Simulation summary

[r2SCAN+rVV10 shifted to the HSE06 gap] monoclinic thallium plutonium iodide TlPuI4 [C2/m]: RI at 589 nm (almost normal to the bc plane) = 2.12, 589 nm refractive index along an indicatrix axis inclined at 6° to b = 2.17, n at 589 nm along the indicatrix axis 4° from the crystallographic c axis = 2.23
[r2SCAN] orthorhombic sodium yttrium rhenium nitride Na2YReN4 [I212121]: average Bader charge of Na = 0.86 e, average Bader charge of Y = 2.03 e, average Bader charge of Re = 2.24 e, average Bader charge of N = -1.50 e
[r2SCAN] tetragonal intermetallic VCoGa2 [P4/mmm]: E_form = -0.2 eV per atom
[r2SCAN] cubic niobium aluminum nitride Nb3Al2N [P4132]: niobium 4d density of states at the Fermi energy per eV per niobium atom = 0.53, aluminum 3p density of states at the Fermi energy per eV per aluminum atom = 0.091, nitrogen 2p density of states at the Fermi energy per eV per nitrogen atom = 0.058
[r2SCAN shifted to the HSE06 gap] tetragonal GdCm(PO4)2 [I-4m2]: static index of refraction (electronic only) = 1.71, electronic part of the relative permittivity (εel) = 2.92, real part of the complex refractive index at 589 nm = 1.72, optical anisotropy Δn in the long-wavelength limit = 0.062, birefringence Δn at 589 nm = 0.064, Abbe number = 90
[r2SCAN+rVV10] triclinic C4H20B20Te4 [P-1]: density-of-states mass of conduction electrons = 2.5 mₑ, effective conduction band density of states (300 K) = 9.7e+19 cm^-3, energy of the next conduction band above the lowest one = 0.17 eV, effective mass of holes = 4.0 mₑ, mdh* = 4.2 mₑ, effective valence band density of states (300 K) = 2.2e+20 cm^-3
[r2SCAN] monoclinic KAu(SeO4)2 [C2/m]: electric field gradient Vzz at K = 2.16 ×10²¹ V/m², ηQ(K) = 0.38, magnitude of CQ(K) = 3.14 MHz, K NQR frequency ν_NQR (highest line) = 1.61 MHz, electric field gradient Vzz at Se = -12.0 ×10²¹ V/m², ηQ(Se) = 0.47
[r2SCAN+rVV10] monoclinic platinum chromium selenide PtCrSe4 [C2/m]: density of states at the Fermi level = 0.39 per eV per atom